Computed values

1. LaLu5Al2O12 (Cm): PBE (remark: doubtful) harmonic average of the effective mass of holes over crystal directions 2.056 m0
2. Sn3S2Se4 (Cm), sheet, 1 layer: LDA harmonic average of the effective mass of holes over crystal directions 0.387 m0
3. SnPtS2Se2 (Pm), sheet, 1 layer: PBE harmonic average of the effective mass of holes over crystal directions 0.412 m0
4. monoclinic ordered WSe0.5Te1.5 (C2/m), 2D form, 2-layer stack: PBEsol harmonic average of the effective mass of holes over crystal directions 0.409 m0